First-principles data

At the HSE06 level, trigonal LaAgCdP₂ (space group P3m1) shows a hole mass (harmonic mean over directions) of 0.244 m_e.
As measured, GdAl2 (MgCu2 type, Fd-3m) has a saturation moment per atom of 2.37 μB (single crystal, 4.2 K, induction magnetometry). According to r2SCAN+SOC, hexagonal GdAl₂ (space group P6/mmm) has a net magnetic moment of 2.4 μB/atom.